DFT results

Crystal & Symmetry & System & Method & Remark & E_form [eV] \\
\hline
ZrCa₆Se₈ & #225 & neutral interstitial hydrogen atom, 30-atom cell, μi = μi(pure element) & SevenNet-0 (machine-learned potential) & - & 0.7 \\
Cs2UO2Cl4 & C2/m & neutral U vacancy, 36-atom cell, from the pure elements & AM05 & doubtful: it includes the strain energy of another functional's geometry & 13.9 \\
ReW₂O₉ & #65 & neutral oxygen monovacancy (site 2 of 4), 24-atom cell, μi = μi(pure element) & DFT (PBEsol) & - & 4.4 \\
Ag14SnGe & Amm2 & neutral O interstitial, 32-atom cell, from the pure elements & vdW-DF2 & doubtful: it includes the strain energy of another functional's geometry & -0.1 \\
SnGa₄In₃Ba₂ & #115 & neutral gallium monovacancy (site 3 of 3), 30-atom cell, μi = μi(pure element) & r2SCAN+D3(BJ)-ATM+SOC & doubtful: it includes the strain energy of another functional's geometry & 0.8 \\
Ti₂ZrSiO₈ & #65 & neutral silicon-on-zirconium antisite defect, 48-atom cell, μi = μi(pure element) & DFT (r2SCAN) & - & 3.0 \\
Ta₃Mg₅N₈ & #166 & neutral nitrogen monovacancy (next to 3 Mg and 3 Ta), 32-atom cell, μi = μi(pure element) & SCAN+rVV10 & doubtful: it includes the strain energy of another functional's geometry & 4.0 \\
MoIr6Rh & P-6m2 & neutral Ir vacancy (site 2 of 2), 24-atom cell, from the pure elements & optB88-vdW & doubtful: it includes the strain energy of another functional's geometry & 1.7 \\